crystal & symmetry & system & theory & remark & result \\
\hline
orthorhombic SnCd$_2$O$_4$ & - & - & DFT-r2SCAN & - & shear modulus μ 53 GPa; modulus of elasticity 142 GPa \\
monoclinic Ga$_2$Si$_2$O$_7$ & C2/c, no. 15 & - & a learned potential, at 300 K with vibrations, on a structure that the potential relaxed and DFT didn't & - & mean atomic volume at room temperature from a machine-learned force field with lattice vibrations 10.95 Å³/atom \\
hexagonal ZrScN & P$\bar{6}$m2, no. 187 & anion: N & DFT-r2SCAN & - & hydrolysis reaction energy ΔE for NH$_3$ generation -3.97 eV per H₂O \\
LN-type SnZnO$_3$ & - & - & DFT-r2SCAN & - & cell volume per atom 11 Å³/atom \\
CdNi2O4 & I41/amd & temperature: 300, mass of: Cd, mass: 24.3 & Boltzmann equation in r2SCAN+U, with Cd's mass set to 24.3 & without scattering by spins & average lattice thermal conductivity at room temperature (BTE, r2SCAN+U) with the atomic mass of one element changed 10.50 W/(m·K); phonon thermal conductivity κ$_{ph}$ in the best heat-conducting direction at room temperature with the mass of one atomic species altered (Boltzmann transport, r2SCAN with a Hubbard U correction) 11.58 W/(m·K); lattice thermal conductivity along the least conductive direction at room temperature (BTE, r2SCAN+U, atomic mass of one element modified) 8.33 W/(m·K); ratio of highest to lowest directional lattice thermal conductivity at room temperature from the Boltzmann transport equation with r2SCAN+U and a modified atomic mass for one element 1.39; mean lattice thermal conductivity κ$_l$ at room temperature with all elements monoisotopic and one assigned a different mass (Boltzmann transport, r2SCAN with a Hubbard U) 10.61 W/(m·K); κ$_L$ along a at room temperature (r2SCAN+U BTE, one element's mass changed) 11.58 W/(m·K) \\
Y2CuTe & Cmcm & - & r2SCAN+rVV10 & - & shear modulus μ 34 GPa; modulus of elasticity 88 GPa \\
ZrSi2O6 & C2/c & - & r2SCANh & - & ΔH$_f$ -3.3 eV per atom \\
cubic CdMg$_3$S$_4$ & P$\bar{4}$3m, no. 215 & - & DFT-HSE06 & - & ΔH$_f$ -1.4 eV per atom \\
Sc3CO2 & C2/c & (131) surface & DFT-r2SCAN & - & electron work function 1.8 eV \\
monoclinic Mg$_2$Si$_5$N$_8$ & Cc, no. 9 & - & Boltzmann equation in the hybrid HSE06 & - & ratio of coherences' conductivity κ$_C$ to total lattice thermal conductivity at room temperature (Boltzmann equation, HSE06) 7.15 %; HSE06 anisotropy ratio (max/min) of the lattice thermal conductivity at room temperature 1.7; smallest eigenvalue of the HSE06 κ$_l$ tensor at room temperature 7.96 W/(m·K); HSE06 average phonon linewidth-to-frequency ratio at room temperature 1.2 %; average κ$_L$ at room temperature (HSE06, BTE) 10.61 W/(m·K) \\
monoclinic Zn$_2$Si$_2$SbP$_3$ & C2, no. 5 & - & r2SCAN's bands fitted to HSE06's (with spin-orbit coupling) & - & band gap used in the calculation (HSE06 with spin-orbit coupling) 1.50 eV \\
orthorhombic ZnTi$_3$N & Cmcm, no. 63 & - & r2SCAN+rVV10 & - & magnetic moment 0.0 μB/atom \\
orthorhombic SiTe & Cmc2$_1$, no. 36 & - & G0W0 from r2SCAN (with r2SCAN's spin-orbit coupling added) & - & calculated E$_g$^dir (G0W0+SOC) 1.32 eV; calculated difference between the direct and fundamental band gaps (G0W0+SOC) 0.19 eV \\
monoclinic Ga$_6$Se$_7$ & P2$_1$/m, no. 11 & - & a photodiode's simulation (drift-diffusion, with HSE06's gap and carriers and r2SCAN's spectrum) & for evenly absorbed light, since the calculation absorbs none & bandwidth (BW) as a photodiode 0.66 GHz; saturation photocurrent per unit area 150.6 A/cm² \\
cubic perovskite BaNbO3 & Pm-3m & - & G0W0 from r2SCAN & - & G0W0 electron lifetime at 2 eV 1.4 fs; electron λ$_{inel}$ (2 eV, G₀W₀) 0.6 nm; electron λ$_{inel}$ (5 eV, G₀W₀) 1.1 nm \\
orthorhombic GaMnSbO$_5$ & Pbam, no. 55 & (201) facet & r2SCAN+U & - & specific surface energy 0.6 J/m^2 \\
triclinic Nb$_6$Sr$_{14}$O$_{29}$ & P1, no. 1 & (1$\bar{1}$0) facet & r2SCAN+rVV10 & - & specific surface energy 1.1 J/m^2 \\
monoclinic C$_6$H$_2$F$_4$ & P2$_1$/c, no. 14 & - & the Bethe-Salpeter equation for an X-ray absorption spectrum (on r2SCAN's bands) & at one of C's 6 sites & C K-edge XANES first-peak cross section (BSE) 4.40 Mb \\
MgP2 & Pna21 & - & HSEsol & - & ΔH$_f$ -0.4 eV per atom \\
orthorhombic Ag$_2$SrGeS$_4$ & I222, no. 23 & (100) facet & DFT-r2SCAN & perhaps lowered by a distortion & specific surface energy 0.3 J/m^2 \\
orthorhombic Sr$_2$PO$_3$N & Pnma, no. 62 & - & r2SCAN+rVV10 & - & bulk modulus B 92 GPa \\
Y4Zr3O12 & P-1 & - & r2SCAN0 & - & static k value 17 \\
rhombohedral Sc$_8$C$_3$N & R$\bar{3}$m, no. 166 & - & DFT-r2SCAN & - & electrical resistivity of a square nanowire 8 nm wide at room temperature (r2SCAN, with any SOC correction) 42.1 uOhm cm; electron transport relaxation time τ$_{tr}$ at room temperature (Drude model, r2SCAN, incl. any SOC correction) 31.1 fs; Ziman resistivity ρ$_e$-ph at T = 77 K 2.03 uOhm cm; plasma energy ħω_p calculated with r2SCAN, including any SOC shift 2.29 eV; temperature coefficient of the phonon-limited resistivity at room temperature (r2SCAN, with any spin-orbit correction) 0.448 % per K; r2SCAN electrical resistivity anisotropy ratio (max/min, including any SOC correction) 5.28 \\
Sc6Fe2Al & Immm & - & r2SCAN, with a core hole & - & average Sc 2p3/2 core-electron binding energy (CEBE) in the core-hole approach 398.23 eV; span of 2p3/2 XPS binding energies over all scandium sites 0.17 eV \\